When CaCu2Al3 in P6/mmm is calculated with DFT (r2SCAN), the phonon-limited resistivity at 300 K along the most conductive direction (r2SCAN) is 7.24 micro-ohm cm.

We ran DFT (r2SCAN) on Sc₅CS₄ in I4/m and found that its phonon-limited resistivity at 300 K along the most conductive direction (r2SCAN) is 22.45 micro-ohm cm.

When TmNiGe2 in Cmcm is calculated with DFT (r2SCAN), the phonon-limited resistivity at 300 K along the most conductive direction (r2SCAN) is 22.22 micro-ohm cm.

We ran DFT (r2SCAN) on Sc₆Ru₅Ag intermetallic in P-3m1 and found that its phonon-limited resistivity at 300 K along the most conductive direction (r2SCAN) is 7.75 micro-ohm cm, its maximum-to-minimum directional resistivity ratio from the r²SCAN functional is 1.29, its electrical resistivity due to phonon scattering at 77 K, calculated with Ziman's formula and the r2SCAN functional is 1.20 micro-ohm cm, its r2SCAN phonon-limited TCR at 300 K is 0.369 % per K, its electron mean free time in the Drude model at 300 K is 21.79 fs and its ħω_p (r²SCAN) is 5.17 eV.